First-principles data

Calculations on Zn₄P₆N₁₂S in I4̄3m, cubic with hybrid DFT (HSE06) yield a computed largest eigenvalue gap in the neighborhood of the Fermi level of 5.846 eV and a computed energy gap between occupied and unoccupied states of 5.846 eV.
With PET-OMat-S (machine-learned potential), we obtain for BaMg₂AgSi in I4mm, tetragonal a cell volume per atom of 26 Å³ per atom.
With DFT (r2SCAN), we obtain for the LuAuSi (112̄0) surface in P6̄m2, hexagonal (8.5 Å thick) a DOS near EF (about ±0.2 eV) of 0.490 states/eV per atom.
With hybrid DFT (HSE06), we obtain for the LaNi₂Si₂ (100) surface in P4/nmm, tetragonal (4.0 Å thick) a computed band gap of 0.0 eV.
Calculations on the (110) surface of MnFe2PdNi2 in P4/mmm (7.4 Å film) with DFT (r2SCAN) yield a work function φ of 4.5 eV.
With r2SCAN+SOC, we obtain for a Cd substitutional on Ga in SrMgZnGa₂ in I4̄m2, tetragonal (substitution level 1/10) a DOS near EF (about ±0.4 eV) of 0.414 states/eV per atom.
With vdW-DF3-opt1, we obtain for the Zr₂Ta₂MoC₅ (010) surface in Imm2, orthorhombic (9.0 Å thick) a DOS near EF (about ±0.2 eV) of 0.337 states/eV per atom.
With hybrid DFT (HSE06), we obtain for TiVMoCo in P4mm a DOS near EF (about ±0.4 eV) of 0.523 states/eV per atom.